Simulation summary

Na3AgSn [R3m] by r²SCAN+rVV10 => enthalpy of formation -0.14 eV atom⁻¹